Formula  Case  Theory  Remark  Result
polar Pca2_1 Hf0.5Zr0.5O2(001) slab between two RuAl(110) electrodes held at the same potential  8 cation planes thick, ordered alloy, CsCl-type RuAl strained to fit the film, abrupt single-domain model, polarization counted from cubic fluorite, with 1/2 O removed and 1/2 F added for each outermost cation at its top interface, polarized toward the top interface, at the interface that the polarization points away from  r²SCAN+rVV10  not checked against measurements  distance between the film's outermost cation plane and the first electrode plane 2.74 Å; Δz_buckling (first electrode layer) 0.28 Å; areal Bader charge density of the nearer half of the electrode 4.25 e/nm²; average Bader charge per O atom in the film's outermost O layer -1.40 e; height of the film's outermost O atom relative to its last cation plane 1.59 Å
amorphous oxide of Ga and Zn in the atomic ratio 1:1  H atom (of a hydroxyl; nearest O at 0.984 and 1.98 Å; its O has Zn at 1.96 Å (which has 3 O), Zn at 2.13 Å (4 O), Zn at 2.25 Å (4 O)) at an O vacancy holding two H (charge +2; as one H on metal and a hydroxyl; the missing O was bonded to 1 Ga and 2 Zn; nearest metals Ga at 1.7 Å, Zn at 2.1 Å, Zn at 2.1 Å, Zn at 2.9 Å and Zn at 3.8 Å)  DFT-r2SCAN  such values missed their lab check, which had only other elements; a learned potential made the glass  C_Q(²H) 0.242 MHz; asymmetry parameter η of the electric field gradient tensor 0.02
clean Al(111)  ordered monolayer of the thiol C11H22S (R-SH → RS* + ½ H2, R = undec-10-enyl), 4.84 molecules/nm², 1 per cell  optB88-vdW on rev-vdW-DF2 geometries  not checked against measurements; noisy by about 0.05 eV  φ (uncoated substrate) 4.26 eV
rutile (TiO2)  Ru on the Ti site, charge +1, spin 3/2, about D2h symmetry, nucleus: Ru with 6 O at 1.92 to 1.96 Å, part of the defect and with the most spin  r²SCAN on HSE06 geometries  -  Voronoi atomic spin population ρ 1.964 electrons
amorphous oxide of In and Ga in the atomic ratio 2:1  O atom (bonded to 2 In and 1 Ga; 3.72 Å from the defect) at an O vacancy holding one H (charge -1; as H on metal; the missing O was bonded to 2 In and 2 Ga; nearest metals In at 1.9 Å, Ga at 1.9 Å, Ga at 2.1 Å, In at 2.6 Å and Ga at 3.5 Å)  LAK on r²SCAN geometries  such values missed their lab check; a learned potential made the glass; metals trap two of the electrons, and in HSE06 such forms are almost never as stable as charge +1  ¹⁷O quadrupole coupling constant (C_Q) 4.39 MHz
substitutional Ga on the W site in amorphous W39Si23N38  site average  RPBE on r²SCAN geometries  not checked against measurements; a learned potential made the glass  site-substitution energy against elemental bulk Ga and W 0.41 eV
vacant oxygen site near the boundary between the HfO2 overlayer and gallium-terminated GaAs(001)  3.5 Å into the amorphous HfO2 from interface 2, the lower cation-terminated (001) face of GaAs against HfO2, at a site bonded to 2 Hf  DFT-HSE06  one site in one model; includes a wider rearrangement of the stack; the defect moves or rebonds away from this site; a lower structure may be missing; this method missed its lab check  effective electron correlation energy, U_eff, of the defect in charge state +1 -0.50 eV
wurtzite GaN  pair made of P on the N site and an interstitial F atom, total magnetic moment 0 μB for q = +3 and 1 μB for q = +2, metastable configuration at q = +2  HISS  it has rearranged away from the named sites; one charge is never the lowest (negative U); such barriers missed their lab check, and real ones can be far lower  hole capture barrier E_b (classical, CCD, initial charge state q = +2) 0.62 eV
Pt_Ti in TiSi(210) (Si/Ti-terminated, site depth 0.8 Å)  cell axes ordered b < c < a  r²SCAN+rVV10 on rescaled rev-vdW-DF2 geometries  the same calculation in rev-vdW-DF2 missed its lab check on pure metals  ΔE_sub (Pt from Pt(s), Ti to Ti(s)) 0.75 eV; ΔE_seg (this site minus the equivalent site at 5.1 Å depth) -1.13 eV
atomic phosphorus on the stepped (10-15) surface of ruthenium  phosphorus coverage of 1.0 nm⁻², most stable position  rev-vdW-DF2  this method missed its lab check on pure metals  adsorption energy of P relative to gas-phase PH3 − 3/2 H2 (negative = exothermic) -3.01 eV
OH-functionalized amorphous SiO2 at 4.1 OH/nm²  etch step (*O)3SiF + HCl(g) + NH3(g) → (*O)2SiClF + *OH + NH3(g) (HCl breaking the Si-O back bond, with NH3 as the proton's relay), central Si with r(Si–F) = 1.58 Å and r(Si–O) = 1.60, 1.61, 1.63 Å before reaction, scissile bond 1.63 Å, A_cell = 1.45 nm²  HSE06-D3(BJ)//r²SCAN+rVV10 with a CCSD(T) cluster correction  r2SCAN+rVV10 missed its lab check on barriers; a higher saddle may lie on the way; one patch of a glass that a learned potential made; one site of one small amorphous model; the reference surface relaxed to a lower form; the saddle covers only a later part of the step; the surface is metastable, as it has a lower form  transition state energy E_TS referenced to the free reactants 0.14 eV
β-Si3N4(0001) surface terminated with 6.0 NH2 and 6.0 NH per nm²  band of the wag of NH2 bonded to Hf and Si (mixed with the Si-N stretch of NH2 bonded to Hf and Si; the 2nd highest in wavenumber of 3 such; one mode per cell) at the reacting site after the step N-HfCl3* + N2H4 → N-HfCl2(NHNH2)* + HCl (earlier: HfCl4 binds at N-H and loses Cl as HCl), 1.5 nm² supercell  DFT-PBEsol  such values missed their lab check in r2SCAN+rVV10; the product may have lower forms  harmonic vibrational wavenumber ν̃ 805 cm^-1